a free-standing (110) film of 6 cation layers cut from tetragonal (P42/nmc) HfO2, indexed on a 3.6 × 3.6 × 5.2 Å cell, with 2 × (O added as a peroxide) on each face per 26 Å² cell by one-shot HSE06 on r²SCAN+rVV10 orbitals and geometries (remark: not checked against measurements; the k-mesh can miss a band edge) -> EA (bulk band edge, mean of both faces) 2.85 eV
m-ZrO2 (011) slab in vacuum (P21/c, 4 cation layers), without adsorbed species by HSE06 on r²SCAN+rVV10 geometries (remark: not checked against measurements; the k-mesh can miss a band edge) -> EA (bulk band edge, mean of both faces) 1.77 eV
polar o-phase (Pca21) Hf0.5Zr0.5O2 (001) film with 4 layers of metal ions and vacuum on both sides, polar c axis, alternating Hf/Zr planes, 1 × (F⁻ added to the positive face, O → F on the negative face) per 26 Å² surface cell by HSE06 on r²SCAN+rVV10 geometries (remark: not checked against measurements; the k-mesh can miss a band edge) -> electron affinity χ of the positively poled surface, referenced to the bulk conduction band minimum 1.93 eV, χ (bulk CBM, P⁻ surface) 2.95 eV
free-standing (001)-oriented anatase TiO2 film (I41/amd, 6 cation layers thick), 2×2 supercell, 6 HF adsorbed on each surface per 57 Å² cell by one-shot HSE06 on r²SCAN+rVV10 orbitals and geometries (remark: not checked against measurements; some molecules are loosely bound and turn easily; sensitive to the arrangement of H; one-shot gaps come out too wide in this compound; the k-mesh can miss a band edge) -> EA (bulk band edge, mean of both faces) 4.50 eV
a free-standing (110) film of 8 cation layers cut from cubic (fluorite, Fm-3m) CeO2, with 6 H2O taken up on each face per 42 Å² cell by r²SCAN+rVV10 (remark: not checked against measurements; some molecules are loosely bound and turn easily; sensitive to the arrangement of H; the k-mesh can miss a band edge) -> EA (bulk band edge, mean of both faces) 4.86 eV